{"formula": "ReAl2Si", "sg": "P42/mnm", "xc": "r2SCAN meta-GGA", "shear modulus μ [GPa]": 80, "Young's modulus E [GPa]": 202}
{"formula": "K2HgSnTe4", "sg": "I-42m, no. 121", "xc": "HSE06 hybrid DFT", "computed VBM–CBM gap [eV]": 1.10}
{"formula": "Pb7Bi4Te11Se2", "sg": "C2/m, no. 12", "xc": "strained cells' stresses (r²SCAN+rVV10)", "longitudinal modulus C_L as entered in AMSET [GPa]": 61}
{"formula": "LuCuZnAs2", "sg": "P2/m, no. 10", "xc": "HSE06 hybrid DFT", "computed VBM–CBM gap [eV]": 0.26}
{"formula": "LiGa2", "sg": "P63/mmc", "case": "(10-12) surface", "xc": "r2SCAN meta-GGA", "vacuum work function [eV]": 3.96}
{"formula": "BaTiOF4", "sg": "C2/c, no. 15", "xc": "r²SCANh", "net magnetic moment μ [μB/atom]": 0.00}
{"formula": "MgBe3S4", "sg": "I-42m, no. 121", "xc": "HSE06 hybrid DFT", "computed E_g (direct) [eV]": 4.08}
{"formula": "Cu3AsO3", "sg": "R3c, no. 161", "xc": "r²SCAN+U", "compression modulus [GPa]": 19}